First-principles data

According to DFT-r2SCAN, CsLiB2C14 in Pmm2 has an E_form of -0.13 eV atom⁻¹.